Calculated properties

Within r2SCAN+rVV10, BiSb3S6 [P21/m] is found to have a shear modulus of 17 GPa and a Young's modulus of 44 GPa.

Within r²SCAN, layered perovskite Sr₂MoO₄ is found to have a shear modulus of 76 GPa and a Young's modulus of 193 GPa.

Within r²SCAN, Sc₄CP₂ [#55] is found to have a shear modulus of 67 GPa and a Young's modulus of 165 GPa.

Nb2Ge [I4/mcm] was studied in r²SCAN, where its shear modulus equals 94 GPa and its Young's modulus equals 242 GPa.